Computed values

When sodium tetrahydroxyborate (NaB(OH)4) (P2_1/c) is calculated with r2SCAN+rVV10 shifted to the HSE06 gap, the refractive index at 589 nm (at 31° from c) is 1.47, the refractive index at 589 nm (at 54° from a) is 1.49 and the refractive index at 589 nm (along b) is 1.50. As measured, NaB(OH)4 (P-1) has a refractive index of 1.473 (at 589 nm, middle principal value). When Na2Hf(PO4)2 (P-3) is calculated with r2SCAN shifted to the HSE06 gap, the refractive index at 589 nm (across c) is 1.61 and the refractive index at 589 nm (along c) is 1.62. We ran r2SCAN+U+rVV10 shifted to the HSE06 gap on CsTlCoBr4 (P2_1/m) and found that its refractive index at 589 nm (along b) is 1.92, its refractive index at 589 nm (at 49° from a) is 1.95 and its refractive index at 589 nm (at 26° from c) is 1.97. We ran r2SCAN shifted to the HSE06 gap on CaFe4Si6 (I-42m) and found that its refractive index at 589 nm (across c) is 4.02 and its refractive index at 589 nm (along c) is 4.27.